First-principles data

* BeBr2 [Ibam], -2.4% uniaxial strain along [001]: PBE+D3(BJ) strain energy 2.369 meV per atom, uniaxial normal stress (compression negative) -1.123 GPa
* monoclinic Sn<sub>4</sub>Pb<sub>2</sub>Se<sub>3</sub>Te<sub>3</sub> [#10], -2.4% (001) biaxial strain: PET-MAD-S 1.6 (machine-learned potential) strain energy 6.074 meV per atom, avg. in-plane stress (+ = tension) -1.330 GPa